Calculations on Au replacing Ti (Au_Ti) in barium titanium oxide (BaTiO3) (space group #38) (1/6 substitution) with DFT (LDA) (remark: doubtful: the moment doesn't fit the electron count, so bands are partly filled on this k-mesh) yield a total magnetic moment per cell of 0.777 Bohr magnetons and a max. atomic spin moment m_s of 0.280 Bohr magnetons. With DFT-HSE06, we obtain for a neutral Pd vacancy in VPdS2 (space group P-6m2) (36-atom cell) a density of states N(E) averaged over approximately E_F ± 0.4 eV of 0.421 states/eV per atom. Calculations on the (10-10) surface of YZrP2 (space group R-3m) (7.7 Å film) with rMS-RPBEl yield a workfunction of 3.6 eV. Calculations on the (11-20) face of InSn intermetallic (space group #187) (slab thickness = 14.6 Å) with optPBE-vdW (remark: doubtful: it includes the strain energy of another functional's geometry) yield a surface energy γ of 0.4 J/m2.